crystal & system & method & remark & lower limit of log10 of the uptake rate on bare Si over that on SiO2 (600 °C) & upper limit of log10 of the uptake rate on bare Si over that on SiO2 (600 °C) \\
\hline
Si(100) (bare, buckled dimers, p(2×2)) vs. SiO2 (amorphous, 4.1 OH nm⁻²) & initial uptake of SiCl4 with no inhibitor, precursor supplied at 10 Pa & transition-state theory on rev-vdW-DF2//r²SCAN+rVV10 (no better than guessing on published processes) & this method missed its lab check on sticking probabilities; first steps on ideal surfaces, not a film's selectivity; one patch of a glass that a learned potential made; the limits are for a further step that takes 1 s or no time; the reference surface relaxed to a lower form; the slab has a lower form; this approach missed its lab check on selectivity; uptake on bare Si may be too low & 3.7 & 5.1 \\